crystal  space group  lab value  theory  result
intermetallic TiPt  No. 63  -  PBE  density 12.54 g cm⁻³; cohesive energy of the solid 6.32 eV per atom; density of states at the Fermi energy 0.86 per eV per atom
Li2CaO2 (lithium calcium oxide)  No. 164  -  r²SCAN  density 2.75 g cm⁻³; energy above the lowest-energy combination of other phases 14 meV per atom; cohesive energy of the solid 4.65 eV per atom
LaPtP (lanthanum platinum phosphide)  No. 194  -  r2SCAN+rVV10  density 9.63 g cm⁻³; energy above the lowest-energy combination of other phases -112 meV per atom; cohesive energy of the solid 6.18 eV per atom; density of states at the Fermi energy 0.29 per eV per atom
MgOHI  No. 62  -  r2SCAN+rVV10  density 4.00 g cm⁻³; cohesive energy of the solid 3.76 eV per atom
ScOsSi (scandium osmium silicide)  No. 62  -  r²SCAN  density 9.08 g cm⁻³; energy above the lowest-energy combination of other phases 55 meV per atom; cohesive energy of the solid 6.40 eV per atom; density of states at the Fermi energy 0.86 per eV per atom
Cs2Li2TiO4  Ibam  -  r²SCAN  density 4.38 g cm⁻³; energy above the lowest-energy combination of other phases 51 meV per atom; cohesive energy of the solid 4.66 eV per atom
TiTeSe  P3m1  TiTeSe (CdI2 type, P-3m1): density 5.79 g/cm³ (X-ray diffraction)  optB86b-vdW  density 5.70 g cm⁻³; energy above the lowest-energy combination of other phases 11 meV per atom; density of states at the Fermi energy 0.46 per eV per atom
La2TeI2  No. 166  -  r2SCAN+rVV10  density 5.65 g cm⁻³; energy above the lowest-energy combination of other phases -4 meV per atom; cohesive energy of the solid 4.48 eV per atom; density of states at the Fermi energy 0.50 per eV per atom
Cu2BeS2 (copper beryllium sulfide)  No. 92  -  r²SCAN  density 4.13 g cm⁻³; energy above the lowest-energy combination of other phases 84 meV per atom; cohesive energy of the solid 4.04 eV per atom
Pd2CuAg5  P4/mmm  -  r²SCAN  density 10.61 g cm⁻³; energy above the lowest-energy combination of other phases 25 meV per atom; cohesive energy of the solid 3.36 eV per atom; density of states at the Fermi energy 0.28 per eV per atom
Cs2SiS3  C2/m  -  r2SCAN+rVV10  density 3.32 g cm⁻³; energy above the lowest-energy combination of other phases -45 meV per atom; cohesive energy of the solid 3.96 eV per atom
Hf2Se (hafnium selenide)  No. 194  -  r2SCAN+rVV10  density 11.68 g cm⁻³; energy above the lowest-energy combination of other phases -40 meV per atom; cohesive energy of the solid 6.31 eV per atom; density of states at the Fermi energy 0.35 per eV per atom